r2SCAN + Boltzmann transport predicts that Au2Ca in No. 74 (remark: this method missed its lab check) has an electron-phonon resistivity at 673 K along [100] of 22.4 μΩ cm, a phonon-limited electrical resistivity along b at 673 K of 40.6 μΩ cm, an electrical resistivity due to phonon scattering at 673 K, current along c of 27.9 μΩ cm and a direction-averaged phonon-limited resistivity at 673 K of 28.5 μΩ cm. r2SCAN + Boltzmann transport predicts that AlLuSi in No. 63 (remark: this method missed its lab check) has an electron-phonon resistivity at 673 K along [100] of 25.7 μΩ cm, a phonon-limited electrical resistivity along b at 673 K of 63.3 μΩ cm, an electrical resistivity due to phonon scattering at 673 K, current along c of 32.9 μΩ cm and a direction-averaged phonon-limited resistivity at 673 K of 35.3 μΩ cm.